First-principles data

We ran DFT-r2SCAN on Ru2FeNiSi8 (space group R3m) and found that its enthalpy of formation is -0.27 eV per atom.

As measured, HfSi (Pnma) has a formation enthalpy of -34 kcal/mol (298 K, listed as formation energy). We ran DFT-r2SCAN on FeB-type HfSi (space group Pnma) (remark: doubtful: it includes the strain energy of another functional's geometry) and found that its enthalpy of formation is -0.85 eV per atom.